When Ti2MnFePt2Ga2 (space group P-4m2) is calculated with r²SCAN, the number of electrons in occupied 5d states per Pt atom is 8.9, the platinum 5d band centre (filled states only, Fermi level at zero) is -4.62 eV, the number of electrons in occupied 4s states per Ga atom is 1.2, the gallium 4s band centre (filled states only, Fermi level at zero) is -7.86 eV, the number of electrons in occupied 4p states per Ga atom is 2.8 and the gallium 4p band centre (filled states only, Fermi level at zero) is -3.97 eV.

When ErAgS2 (space group I41md, no. 109) is calculated with r²SCAN shifted to the HSE06 gap (remark: 4f levels left out), the theoretical absorption onset energy minus bandgap is 1.36 eV, the absorption threshold for vertical transitions at α = 10 μm⁻¹ is 3.65 eV, the coefficient of direct absorption for 589 nm light is 0.00 per μm and the maximum theoretical PV efficiency for a 0.5-micrometer-thick absorber (direct absorption only) is 1.3 %.

We ran r²SCAN on Ba5In5Si (space group P-6m2, no. 187) and found that its first-neighbor distance r(In–In) is 2.97 angstrom, its closest Ba–In contact distance is 3.44 angstrom and its closest Ba–Si contact distance is 3.60 angstrom.

We ran r²SCAN+U on CaMn7O12 (space group Im-3, no. 204) and found that its L* is 44, its a* (CIELAB colour) is -1, its colour coordinate b* is -1 and its C* (CIELAB color) is 2.

When La6RuZn2 (space group Amm2, no. 38) is calculated with r²SCAN, the hyperbolic window width is 0.00 eV and the mean imaginary dielectric constant ε₂ due to interband transitions at wavelengths of 800 to 2500 nm is 59.

When Rb3CrH6 (space group Fm-3m) is calculated with r²SCAN, the magnetic moment per atom is 0.00 μB per atom.

When C12H12CuN10O6 (space group P-1, no. 2) is calculated with HSE, the highest Cu on-site moment magnitude within atom-centered spheres is 0.73 μB.

When Fr2Pu2O7 (space group C2/m, no. 12) is calculated with r²SCAN+U, the mean Fr Bader volume is 38.2 Å^3, the mean Pu Bader volume is 14.5 Å^3 and the mean O Bader volume is 16.1 Å^3.

We ran r²SCAN on Zr3VCo8 (space group R3m, no. 160) and found that its logarithmic volume derivative of the magnetic moment is 1.86 and its bulk modulus B is 163 GPa.

We ran r²SCAN+U on BaDyFe4O7 (space group P1, no. 1) and found that its number of electrons in occupied 5p states per Ba atom is 5.9, its barium 5p band centre (filled states only, valence band top at zero) is -12.82 eV, its number of electrons in occupied 5d states per Dy atom is 1.2, its dysprosium 5d band centre (filled states only, valence band top at zero) is -4.49 eV, its number of electrons in occupied 3d states per Fe atom is 6.1 and its iron 3d band centre (filled states only, valence band top at zero) is -4.43 eV.

When bismuth indate (space group Pcca, no. 54) is calculated with r²SCAN, the closest In–O contact distance is 2.06 angstrom and the closest Bi–O contact distance is 2.21 angstrom.

When CdCl2·H2O (space group Cmcm, no. 63) is calculated with HSE, the theoretical lowest direct bandgap is 4.79 eV and the theoretical E_g (with SOC) is 4.51 eV.

When Rb2TlLaCl6 (space group P21/c, no. 14) is calculated with r²SCAN+rVV10, the number of electrons in occupied 4p states per Rb atom is 6.0, the rubidium 4p band centre (filled states only, valence band top at zero) is -9.01 eV, the number of electrons in occupied 6s states per Tl atom is 1.9, the thallium 6s band centre (filled states only, valence band top at zero) is -2.75 eV, the number of electrons in occupied 6p states per Tl atom is 0.7 and the number of electrons in occupied 5d states per La atom is 1.6.

We ran r²SCAN on CeAm2N3 (space group Immm, no. 71) and found that its bare conduction-electron plasma energy E_p is 1.70 eV, its minimum Drude plasma frequency over polarization directions is 1.06 eV, its energy of the lowest-lying plasmon is 13.58 eV, its solar absorptance of an opaque sample is 63 %, its light transmittance τ_v of a 10 nm layer is 57 % and its hyperbolic window width is 0.00 eV.

We ran r²SCAN on the 99Ru Mössbauer spectrum of Sc5NbRu6 (space group Immm) and found that its mean isomer shift δ with respect to metallic ruthenium is -0.09 mm/s.

We ran r²SCAN on Cu8Ga (space group I4/mmm, no. 139) and found that its compression modulus is 157 GPa.

When Sr2NiPt4Ge3 (space group P-4m2) is calculated with r²SCAN, the product of resistivity and electron mean free path along the least favourable axis is 53.3 ×10⁻¹⁶ Ω m².

When ZnNiTiO4 (space group P4122) is calculated with r²SCAN+U, the density of states effective mass for electrons is 2.0 m_e, the N_C (300 K) is 7e+19 cm⁻³, the energy offset of the next same-spin conduction band is 0.17 eV, the m_h* is 9.6 m_e, the m*_DOS,h is 9.9 m_e and the effective valence band density of states (300 K) is 7.8e+20 cm⁻³.

When ScFe2B2C (space group I4/mmm) is calculated with r²SCAN, the maximum integrated spin magnetization within an atomic sphere is 2.07 μB.

We ran r²SCAN on BaAg2Au9 (space group R-3m, no. 166) and found that its interband ε_2 at 0.5 eV is 70, its interband ε_2 at 0.75 eV is 25, its interband ε_2 at 1 eV is 23, its interband ε_2 at 1.25 eV is 23, its interband ε_2 at 1.5 eV is 21 and its interband ε_2 at 2 eV is 13.

When Ca3MnBr8 (space group R-3m, no. 166) is calculated with r²SCAN+SOC, the magnetic anisotropy constant K is 0.011 MJ/m³ and the magnetic anisotropy ΔE is 0.025 meV per magnetic atom.

When C10H11BrO (space group P21, no. 4) is calculated with r²SCAN+SOC, the spin splitting of the valence band is 1 meV and the spin-orbit-induced spin splitting in the conduction band is 1 meV.

We ran r²SCAN shifted to the HSE06 gap on Mg2HgZnS4 (space group I-42m) and found that its refractive index perpendicular to the c axis at 589 nm is 2.38 and its refractive index at 589 nm for light polarized along c is 2.32.

When BaSr3Cu8(BO3)8 (space group P222, no. 16) is calculated with r²SCAN, the formation energy from the elements is -2.10 eV/atom.